Simulation summary

r2SCAN+rVV10 predicts that C at the Cu(111)/bilayer graphene coincidence interface (area per solute 0.66 nm², commensurate at 12:13 surface cells, twist angle of 16.1°, in-plane strains of -1.5% and -1.5% in the graphene) (remark: the same calculation in r2SCAN missed its lab check; an idealized interface, with no sites tried inside the graphene; may not be fully relaxed) has a Rice-Wang change in work of separation per solute atom, solute on the Cu fracture surface (negative if embrittling) of -0.03 eV and a W_sep(segregated) − W_sep(clean), solute on the Cu free surface of -0.01 J m-2.